First-principles data

r2SCAN+rVV10 gives a BaF2 (110) [Fm-3m]/CuGaTe2 (110) [I-42d] stack a work of separation of 0.548 J/m², a shortest distance across of 1.90 Å and an interface dipole of -2.05 eV.

r2SCAN+rVV10 gives a SrNb2O6 (101) [P21/c]/PdF4 (110) [Fdd2] stack a work of separation of 1.50 J/m², a shortest distance across of 1.98 Å and an interface dipole of -1.03 eV.